{"compound": "gaseous CHF2CN⁺", "system": "doublet, cation of: difluoroacetonitrile", "method": "ωB97X-D3(BJ)", "zero-point energy [eV]": 0.728, "lowest harmonic wavenumber [cm-1]": 182, "highest harmonic wavenumber [cm-1]": 2164}
{"compound": "gaseous Pt(CO)2(NCMe)", "system": "name: (acetonitrile)dicarbonylplatinum", "method": "ωB97X-D3(BJ)", "zero-point energy [eV]": 1.706}
{"compound": "gaseous Al(SiH3)3", "system": "name: tris(silyl)aluminium", "method": "ωB97X-D3(BJ)", "zero-point energy [eV]": 2.018}
{"compound": "gaseous PMe2(SMe)⁻", "system": "doublet, anion of: (methanethiolato)dimethylphosphine", "method": "ωB97X-D3(BJ)", "remark": "the ion is at best metastable", "zero-point energy [eV]": 3.056}
{"compound": "gaseous SbI3⁻", "system": "doublet, anion of: antimony triiodide", "method": "ωB97X-D3(BJ)", "zero-point energy [eV]": 0.036}
{"compound": "gaseous Ta(SH)⁺", "system": "quartet, cation of: (sulfanyl)tantalum", "method": "ωB97X-D3(BJ)", "zero-point energy [eV]": 0.223}
{"compound": "gaseous SiCl2(py)⁻", "system": "doublet, anion of: dichloro(pyridine)silicon", "method": "ωB97X-D3(BJ)", "zero-point energy [eV]": 2.491}
{"compound": "gaseous HfF2(NMe2)2", "system": "name: bis(dimethylamido)difluorohafnium", "method": "ωB97X-D3(BJ)", "zero-point energy [eV]": 4.562}